Computed values

| Crystal | Symmetry | System | experiment | Theory | Remark | Result |
|---|---|---|---|---|---|---|
| rhombohedral Sc2O3 | R-3c | - | Sc2O3 (Ia-3): formation enthalpy = -3.9523 eV/atom (298 K) | r²SCAN | - | ΔEf -3.86 eV per atom |
| cubic CoS2 | Pa-3 | - | ordered moment = 0.882 μB (pyrite type, single crystal, for Co, 20 K, unpolarised neutron diffraction) | HSE06 | - | maximum site-projected spin moment 1.217 μB |
| tetragonal Au2Zn2In | I4/mmm | - | - | GGA-PBEsol | - | calculated bandgap 0.00 eV |
| monoclinic Ga3Al5P6As2 | Pm | neutral As-on-P antisite (As_P) (site 1 of 6), 32-site supercell | - | GGA-PBEsol | - | calculated largest gap near EF 1.238 eV; calculated energy of the lowest unoccupied state relative to the highest occupied state 1.238 eV |
| CdHgTe2 | P3m1 | S substituting for Te (site 4 of 6), 1 in 24 | - | r²SCAN | - | lattice constant a 4.619 Å; unit-cell parameter c 22.73 Å; average distance from the impurity site to the 4 nearest atoms 2.640 Å; relative change in mean atomic volume -1.214 % |
| tetragonal CaLa4Zn5 (101) surface | P4/mmm | t_film = 10.8 Å | - | GGA-PBEsol | - | specific surface energy 1.11 J/m^2 |
| cubic Y3AlO | Pm-3m | substitutional La on the Y site (La_Y), site fraction 1/24 | - | GGA-PBEsol | - | substitution energy E_sub 0.26 eV |
| TiNb4 | C2/m | (100) surface, 6.7 Å film | - | GGA-PBEsol | - | specific surface energy 2.60 J/m^2 |
| tetragonal Ta2Co (100) surface | I4/mcm | t_film = 6.1 Å | - | HSE06 | doubtful: it includes the strain energy of another functional's geometry | specific surface energy 3.15 J/m^2 |
| tetragonal Rh3Zn | I4/mmm | neutral interstitial O (O_i), 32-site supercell | - | HSE06 | - | density of states N(E) averaged over approximately EF ± 0.4 eV 0.501 states/eV per atom |
| tetragonal Y4AgZn (110) surface | P4/mmm | t_film = 7.5 Å | - | r²SCAN | - | density of states N(E) averaged over approximately EF ± 0.2 eV 1.241 states/eV per atom |
| BiInTeS2 | Pm | - | - | rVV10 | - | average distance from S to its 3 nearest neighbors 2.740 Å; average distance from Te to its 3 nearest neighbors 3.063 Å |
| monoclinic AuCu4 | C2/m | neutral Au vacancy (V_Au), supercell of 30 atoms, under gold-rich conditions | - | MACE-MPA-0 (machine-learned potential) | - | defect formation energy 1.37 eV |
| hexagonal Zr3Rh2AuAl3 | P-62m | neutral interstitial N (N_i), 27-atom supercell, elemental reference states | - | WC | doubtful: it includes the strain energy of another functional's geometry | defect formation energy -1.52 eV |
| tetragonal Sr2AlNbO6 | I4/m | neutral native O interstitial (O_i), 40-atom supercell, elemental reference states | - | SevenNet-l3i5 (machine-learned potential) | - | defect formation energy 1.71 eV |
| tetragonal Na2CrO4 (100) surface | I-42m | t_film = 13.8 Å | - | r2SCAN+rVV10 | - | specific surface energy 0.36 J/m^2 |
| tetragonal Ag5Al | P4/mmm | neutral Ag vacancy (V_Ag) (site 2 of 3), supercell of 24 atoms, under silver-rich conditions | - | r²SCAN | - | defect formation energy 0.79 eV |
| orthorhombic BaCaO2 | Pnma | substitutional Rb on the Ba site (Rb_Ba), site fraction 1/8 | - | PBE0 | doubtful | net spin magnetisation per cell 1 μB |
| rhombohedral BaGdO3 (10-10) surface | R-3c | t_film = 3.6 Å | - | r²SCAN | doubtful: the cells may differ in a second way, such as a distortion that only some of them made, so their differences needn't come from the stated change | E_vac − E_VBM 4.09 eV |
| SnAs | I4mm | (100) surface, 5.9 Å film | - | WC | - | density of states N(E) averaged over approximately EF ± 0.2 eV 0.660 states/eV per atom |
| tetragonal Fr2PtH2 (100) surface | I4/mmm | t_film = 4.4 Å | - | r²SCAN | - | geometric slab thickness excluding atomic radii 3.121 Å; shortest interatomic distance 1.660 Å |
| BaIn4Ge2 | P42/mnm | (001) surface, 11.2 Å film | - | SOGGA | - | density of states N(E) averaged over approximately EF ± 0.2 eV 0.488 states/eV per atom |
| triclinic SrAg2BiF8 | P-1 | neutral Bi-on-Ag antisite (Bi_Ag), 36-atom supercell, elemental reference states | - | GGA-PBEsol | - | defect formation energy -4.97 eV |
| rhombohedral CoPd3 (11-20) surface | R-3m | t_film = 8.1 Å | - | GGA-PBEsol | - | work function Φ 4.78 eV |